Crystal & Space group & System & Method & ΔE vs. competing-phase mixture (BEEF-vdW) [meV atom⁻¹] \\
\hline
Re$_2$N & #194 & compare: mixture & BEEF-vdW against the same mixture relaxed again & 91 \\
ZrVN & #129 & compare: mixture & BEEF-vdW against the same mixture relaxed again & -35 \\
Ta$_8$Mo & #139 & compare: mixture & BEEF-vdW against the same mixture relaxed again & 11 \\
β-HfB$_2$O$_5$ & - & compare: mixture & BEEF-vdW against the same mixture relaxed again & 20 \\